DFT (PBE) predicts that Sr2ZrMnO6 (space group #123) (remark: not the ground state) has a magnetic moment per atom of 0.30 μB/atom.

DFT-LDA predicts that WVS2Se2 (space group #187) (remark: doubtful: the smearing may have much effect on the result) has a magnetic moment per atom of 0.00 μB/atom.

DFT-LDA gives Fe3Pt (space group #123) (constrained to the Fe3Co lattice) a magnetic moment per atom of 1.85 μB/atom. In the lab, unstrained Fe3Pt (Cu3Au (L1_2) type, ordered, Pm-3m) shows a saturation moment per atom of 2.2 μB (extrapolated to 0 K, magnetization).

DFT (PBEsol) gives MnFe2Pt9 (space group P4/mmm) (on the lattice of MnFe2Ni9) a magnetic moment per atom of 0.88 μB/atom.